Fe8N (space group I4/mmm) by DFT (r2SCAN) => density ρ 7.58 g/cm^3, energy relative to the most stable decomposition products -27 meV per atom, energy of cohesion 4.74 eV per atom, density of states at the Fermi level 0.36 per eV per atom; vs experimental value: density = 7.41 g/cm³ (α'')
scandium telluride (Sc₃Te₄) (space group #160) by rev-vdW-DF2 => total magnetic moment per atom 0.0 Bohr magnetons per atom
intermetallic RhAuBi₄ (space group #123) by r2SCAN+rVV10 => width of the hyperbolic energy window 0.00 eV, chroma in the L*a*b* color space 4, L* 81, a* (redness/greenness) 4, b* -2, smallest principal plasma frequency ħω_p 5.25 eV
intermetallic Sc₄Zn (space group #12), wavelength: 633, thickness: 10 by DFT (r2SCAN) => spectrally averaged (400–700 nm) volume-normalised absorption of a small nanosphere in water 20.7 μm² per μm³, spectrally averaged (700–1350 nm) volume-normalised absorption of a small nanosphere in water 6.0 μm² per μm³, ⟨ε_2^inter⟩ (λ = 800–2500 nm) 35.2
FeIrO4 (space group I41md) by DFT (r2SCAN) => ΔH_f -1.2 eV per atom
manganese iron phosphide (MnFeP₂) (space group #26) by DFT (r2SCAN) => V/N 12 Å³ per atom
Sc₂NaAsTe₂ (space group #164), spin-unpolarized by DFT (r2SCAN) => V/N 26 Å³ per atom
Ge₅Te₆ (space group #166) by HSE06+D3 => V/N 25 Å³ per atom
NbTlB₂O₆ (space group #33), gap: own by MPB, on r2SCAN => shortest wavelength with anomalous dispersion in a waveguide 783 nm
yttrium tantalum oxide (YTa₃O₉) (space group #11) by r2SCAN+rVV10 => V/N 12 Å³ per atom
Zr7N8 (space group P-1) by DFT (r2SCAN) => density ρ 6.57 g/cm^3, energy relative to the most stable decomposition products 3 meV per atom, energy of cohesion 7.09 eV per atom, density of states at the Fermi level 0.23 per eV per atom
calcium indium tantalum oxide (Ca₂InTaO₆) (space group #14) by DFT (r2SCAN) => density ρ 6.28 g/cm^3, energy relative to the most stable decomposition products -12 meV per atom, energy of cohesion 6.12 eV per atom